{"formula": "Ti2Ge", "sg": "No. 189", "xc": "r²SCAN+DMFT at 600 K with a fixed double counting, paramagnetic", "DMFT-calculated electronic gap of the paramagnet [eV]": 0.0, "DMFT mass enhancement 1/Z": 1.20, "linear specific-heat coefficient γ (DMFT, per f.u.) [mJ/(mol K²)]": 4.5, "largest DMFT instantaneous on-site magnetic moment (z component) [μ_B]": 1.62, "largest long-time local moment (z component, paramagnetic DMFT) [μ_B]": 0.13}
{"formula": "K4P2O6·4H2O", "sg": "No. 14", "xc": "r²SCAN+rVV10", "formation energy per atom [eV/atom]": -1.71}